Crystal; Symmetry; System; Functional; Remark; Result
Ca₂PtAu; P4/mmm; In replacing Au (InAu), 1 in 8; DFT-r2SCAN; -; density of states N(E) averaged over approximately E_F ± 0.4 eV 0.414 states/eV per atom
SrPtPd₂As; C2/m; Ca replacing Sr (CaSr), 1 in 6; DFT-HSE06; -; density of states N(E) averaged over approximately E_F ± 0.4 eV 0.359 states/eV per atom
Pt2In3; P-3m1; Fe substituting for In (6-fold site), 16.7% Fe; DFT (LDA); -; "density of states N(E) averaged over approximately E_F ± 0.4 eV 0.563 states/eV per atom; near-E_F spin polarization -47.09 %; total spin magnetic moment of the cell 3.429 Bohr magnetons; maximum local spin moment 3.020 Bohr magnetons"
PtCuAl₂; Fm-3m; -; DFT-PBEsol; -; density of states N(E) averaged over approximately E_F ± 0.4 eV 0.214 states/eV per atom
Ag₃Cu₄; R3; Li replacing Cu (LiCu) (site 1 of 2), 25% Li; SCAN+rVV10; -; density of states N(E) averaged over approximately E_F ± 0.4 eV 0.265 states/eV per atom
Cu₂GeSeTe₂; Cmc2₁; -; DFT-PBEsol; doubtful: it relaxed to a cell whose proportions differ from the given one's by over 8%; density of states N(E) averaged over approximately E_F ± 0.4 eV 0.314 states/eV per atom
LaY₂ScIn₄; R-3m; neutral In antisite on the Y site (InY), 32-atom cell; DFT-HSE06; -; density of states N(E) averaged over approximately E_F ± 0.4 eV 0.514 states/eV per atom
Ni₆AgCu; P-1; -; DFT-r2SCAN; -; "density of states N(E) averaged over approximately E_F ± 0.4 eV 0.998 states/eV per atom; near-E_F spin polarization -68.54 %; maximum local spin moment 0.743 Bohr magnetons"
Ir₄Zn₃Si; I4/mmm; -; vdW-DF-cx; -; density of states N(E) averaged over approximately E_F ± 0.4 eV 0.319 states/eV per atom
Mg₂IrZn₂; C2/c; In replacing Zn (InZn), 1 in 12; DFT-HSE06; -; density of states N(E) averaged over approximately E_F ± 0.4 eV 0.283 states/eV per atom
Nb₂AlC MAX phase; -; -; BEEF-vdW; -; density of states N(E) averaged over approximately E_F ± 0.4 eV 0.367 states/eV per atom
CoIn₅ (100); I4/mcm; 3.5 Å film; MS-B86bl; doubtful; density of states N(E) averaged over approximately E_F ± 0.4 eV 0.600 states/eV per atom